Calculated properties

r²SCAN, from the optical spectrum gives K2Pd2In (P4/nmm) (wavelength: 633, thickness: 10) an intraband plasma frequency of 3.64 eV.
r²SCAN, from the optical spectrum predicts that SrPdGa (Pnma) has an intraband plasma frequency of 3.65 eV.
r²SCAN, from the optical spectrum predicts that Zr$_{2}$AsTe$_{2}$ (R-3m) has an intraband plasma frequency of 3.75 eV.
r²SCAN, from the optical spectrum gives NiAs-type PtBi an intraband plasma frequency of 7.25 eV.
r²SCAN, from the optical spectrum gives PdSb$_{2}$ (Pnnm) an intraband plasma frequency of 4.43 eV.
r²SCAN, from the optical spectrum predicts that KIn$_{2}$Sn$_{2}$ (I4/mmm) has an intraband plasma frequency of 4.36 eV.
PBE, from the optical spectrum predicts that KBa2Au3 (P-3m1) (wavelength: 633, thickness: 10) has an intraband plasma frequency of 3.88 eV.
PBEsol, from the optical spectrum gives Ba$_{2}$GaGe$_{3}$F$_{2}$ (P-4m2) (wavelength: 633, thickness: 10) an intraband plasma frequency of 3.39 eV.
PBEsol, from the optical spectrum gives Mg$_{2}$PdGa (Fm-3m) (wavelength: 633, thickness: 10) an intraband plasma frequency of 7.56 eV.
r²SCAN, from the optical spectrum gives Li$_{2}$Ag$_{2}$Al (R-3m) an intraband plasma frequency of 7.68 eV.
r²SCAN, from the optical spectrum gives Heusler Cu$_{2}$ZrAl an intraband plasma frequency of 5.47 eV.
PBEsol, from the optical spectrum gives AlB2-type ZrB$_{2}$ (wavelength: 633, thickness: 10) an intraband plasma frequency of 4.43 eV.